Calculated properties

Task: estimate the r2SCAN+rVV10 result for wurtzite ZnS with Mg on 25% of the cation sites (stress-free, one quasi-random Zn36Mg12S48 cell) (remark: not checked against measurements).
Answer: piezoelectric coupling coefficient kt^2 1.2 %

Q: What does LDA give for w-ZnS:Cd with Cd at 4.17% of cation sites (zero stress, one Zn46Cd2S48 special quasirandom structure (SQS)) (remark: not checked against measurements)?
A: The piezoelectric coupling coefficient kt^2 is 0.3 %.

Q: What does r2SCAN give for w-ZnO:Cd with Cd at 25% of cation sites ((0001)-oriented film at 0% biaxial strain, single Zn36Cd12O48 special quasirandom structure) (remark: not checked against measurements)?
A: The piezoelectric coupling coefficient kt^2 is 10.0 %.

Task: estimate the PBEsol result for wurtzite-type GaN with strontium substituted on 8.33% and tin on 8.33% of the cation sites (zero stress, one Ga40Sr4Sn4N48 special quasirandom structure (SQS)) (remark: not checked against measurements).
Answer: piezoelectric coupling coefficient kt^2 1.7 %